PBE run on Ca₂N, slab model of the (112̄0) surface, thickness of about 9 Å, with substitution of the outermost Ca by Ba finished: electronic density of states near the Fermi level (within about 0.2 eV) = 0.362 states/eV per atom
SevenNet-0 (machine-learned potential) run on Y2ScAlN4 (R-3m) finished: frequency of the lowest Γ-point optical mode (negative values denote imaginary frequencies) = 100.6 cm-1
PBEsol run on ordered Ga₀.₅Al₀.₅As (No. 8), (010) surface plane, t_film = 4.0 Å finished: average nearest-neighbour interatomic distance = 2.406 Å, geometric slab thickness excluding atomic radii = 2.540 Å, shortest nearest-neighbor distance = 2.402 Å
MACE-MPA-0 (machine-learned potential) run on Sn₂Ni₃Cu₂ (No. 12) finished: frequency of the lowest Γ-point optical mode (negative values denote imaginary frequencies) = 39.53 cm-1